Compound  Case  Method  Shortest O–Mo bond length between adsorbate and surface [angstrom]
atomic O adsorbed on Mo(110) precovered with 2.7 N(CH3)2 per nm²  1.12 nm² cell  rev-vdW-DF2  2.04